Heusler Ru$_2$CrGe
functional: r2SCAN
largest magnetic moment from the spin density integrated over an atomic sphere: 2.33 μ_B
experiment: ordered moment = 1.45 μB (Heusler, for Cr, powder neutron diffraction)

Mn$_{13}$Si$_2$ in P$\bar{1}$, triclinic
functional: r2SCAN
atomic volume: 13.1 Å3/atom

SrYAuSi$_3$ in Fmmm, orthorhombic
functional: r2SCAN
calculated band gap: 0.00 eV

AuPuBr$_6$ in C2/m, monoclinic
functional: HSE06
calculated direct gap E$_g$^dir: 1.06 eV